First-principles data

r²SCAN predicts that an O atom (bonded to 1 In and 2 Ga; to 1 In, 2 Ga and 1 Zn without the defect; 2.73 Å from the defect) at an O vacancy holding one H (charge -1; as H on metal; the missing O was bonded to 2 In and 2 Zn; nearest metals Zn at 1.8 Å, In at 2.1 Å, Zn at 2.1 Å, In at 2.4 Å and Ga at 3.3 Å) in amorphous InGaZnO<sub>4</sub> cooled from the melt at 270 K/ps (remark: such values missed their lab check; a learned potential made the glass; it may ionize in a larger cell; metals trap two of the electrons, and in HSE06 such forms are almost never as stable as charge +1) has a quadrupole coupling C_Q of ¹⁷O of 3.73 MHz and a field-gradient asymmetry η of 0.70. LDA predicts that AlN (wurtzite), Ca content 4.17% and Hf content 4.17% of cation sites (fully relaxed, single Al<sub>44</sub>Ca<sub>2</sub>Hf<sub>2</sub>N<sub>48</sub> SQS, single domain) (remark: not checked against measurements) has a piezoelectric constant e33 of 1.87 C/m², a piezoelectric constant e31 of -0.69 C/m², a piezoelectric constant e15 of -0.36 C/m² and a piezoelectric constant e31,f of a clamped film of -1.41 C/m². r2SCAN on r2SCAN+rVV10 geometries predicts that a C atom (in a molecule with no bond to the surface; bonded to 2 H, N and C) of intact adsorbed BuNH2 on (101)-oriented α-cristobalite SiO<sub>2</sub> with a single-silanol surface concentration of 4.9 × 10¹⁴ cm⁻² (adsorbed at an areal density of 0.61/nm²) has a Bader charge of C (ground state) of 0.34 e, a Bader charge of C (with the core hole, counting its charge) of -0.75 e and an adsorbate's gain of Bader electrons with the core hole (which overstates the charge transfer) of 0.08. ωB97M-V/SMD//B3LYP-D4 with no outer waters predicts that [Ga(H<sub>2</sub>O)<sub>6</sub>]³⁺ + CHN<sub>4</sub>⁻ ⇌ [Ga(CHN<sub>4</sub>)(H<sub>2</sub>O)<sub>5</sub>]²⁺ + H<sub>2</sub>O in water (ligand, in any protonation state: tetrazolate) (remark: this method missed its lab check; the method's mean absolute error on like measurements is 8.1 log units) has a log10 of the binding constant at 25 °C of 9.4 and a standard Gibbs energy of reaction at 25 °C of -53.7 kJ/mol. r2SCAN + defect scattering theory predicts that off-center F on Nb's site in Al3Nb [I4/mmm] (D022 structure) (remark: not checked against measurements; only the initial slope, as a whole at.% may add far less; may not be converged with the cell's size) has a residual resistivity in the dilute limit (averaged over directions) of 109 μΩ cm per at.%, a residual resistivity in the dilute limit (along a) of 123 μΩ cm per at.% and a residual resistivity in the dilute limit (along c) of 81.0 μΩ cm per at.%. r2SCAN on HSE06 geometries predicts that boron in an interstitial position (B<sub>i</sub>) in baddeleyite-type HfO<sub>2</sub> (charge 0, spin 1/2, about C1 symmetry, nucleus: Hf with 7 O at 2.04 to 2.24 Å, 3.22 Å from the atom with the most spin) (remark: this charge is never the stable one) has a net spin on the atom (in its Voronoi cell) of 0.012 electrons. r2SCAN+rVV10//rev-vdW-DF2 predicts that CH<sub>3</sub>CH<sub>2</sub>CH<sub>2</sub>* → CH<sub>3</sub>CHCH<sub>2</sub>* + H* on Al/Ni-terminated NiAl(110) (remark: not checked against measurements) has a reaction energy (each species adsorbed separately) of -0.04 eV. LAK on r2SCAN geometries gives a Zn atom (bonded to 4 O; 2.27 Å from the defect) at interstitial H (charge -1; as a hydroxyl; nearest metals Zn at 2.3 Å, Ga at 2.3 Å, Ga at 2.5 Å, Ga at 3.2 Å and Zn at 3.3 Å) in amorphous Ga-Zn oxide (Ga:Zn = 1:1) (remark: such values missed their lab check; a learned potential made the glass; it may ionize in a larger cell; metals trap two of the electrons, and in HSE06 such forms are almost never as stable as charge +1; includes a lasting rearrangement of the glass) a quadrupole coupling C_Q of ⁶⁷Zn of -22.1 MHz. scalar-relativistic PBE0 predicts that a neutral Ne atom interacting with a neutral Ti atom in vacuum (spin treatment: unrestricted, state: lowest found) (remark: unlike r2SCAN's) has a net number of unpaired spins (1.8 Å apart) of 2, a net number of unpaired spins (2 Å apart) of 2 and a net number of unpaired spins (2.8 Å apart) of 2. RPBE//rev-vdW-DF2 predicts that the reaction Al(acac)(CH3)* → Al(CH3)* + acac* on Ru(10-15) (acac: acetylacetonate) (remark: the saddle is mainly another motion than the bond's breaking) has an activation barrier from the adsorbed reactant of 0.74 eV. LDA predicts that HfO<sub>2</sub> in the tetragonal P42/nmc phase with 6.25% cerium substitution on the cation sublattice (in-plane lattice fixed to the polar phase's (111) plane at -2% biaxial strain, most stable orientation of this phase, one Hf<sub>30</sub>Ce<sub>2</sub>O<sub>64</sub> special quasirandom structure) (remark: the same calculation in r2SCAN+rVV10 missed its lab check; the tetragonal cell is distorted, and is tetragonal only on average) has a mean static permittivity (at fixed strain) of 23.0, a static permittivity normal to the film (at fixed strain, with its fourfold axis at about 55° to the film's normal) of 19.8, a lowest principal static permittivity (at fixed strain) of 16.9, a middle principal static permittivity (at fixed strain) of 22.8 and a highest principal static permittivity (at fixed strain) of 29.2. ωB97X-D3(BJ) gives gaseous Ta(CH2Ph)Cl4 (name: (benzyl)tetrachlorotantalum) a zero-point energy of 3.416 eV. LDA predicts that AlN (wurtzite), Zn content 25% and Si content 25% of cation sites (unstressed, disorder represented by a single Al<sub>24</sub>Zn<sub>12</sub>Si<sub>12</sub>N<sub>48</sub> quasirandom cell) has a static permittivity perpendicular to c (at fixed strain) of 9.22 and a static permittivity along c (at fixed strain) of 10.21. optB88-vdW//rev-vdW-DF2 gives MoO(OH)(a) + H(a) → MoO(a) + H<sub>2</sub>O(a) on Mo<sub>5</sub>Si<sub>3</sub>(110) (Si-terminated) (remark: this method puts whole depositions too far uphill) a reaction energy (each species adsorbed separately) of 1.32 eV. rev-vdW-DF2 with HSE06 band edges gives magnesium in an interstitial position (Mg<sub>i</sub>) in ZnTe (chemical potentials referenced to the elemental phases) (remark: a lower state may be missing; not checked against measurements) a formation energy with Fermi level in mid gap of 1.19 eV and a most stable charge with Fermi level in mid gap of 2 e. r2SCAN+rVV10 predicts that the short-circuited Co/wz-Al<sub>0.75</sub>Sc<sub>0.25</sub>N/Co heterostructure with all layers (0001)-oriented (8 cation planes thick, ordered alloy with zigzag chains of the rarer cation, hcp Co strained to fit the film, abrupt single-domain model, planes counted from the interface that the polarization points away from) (remark: not checked against measurements; an electrode reconstructed) has a mean cation Bader charge in cation plane 7 of 2.26 e and a mean cation Bader charge in cation plane 8 of 2.15 e.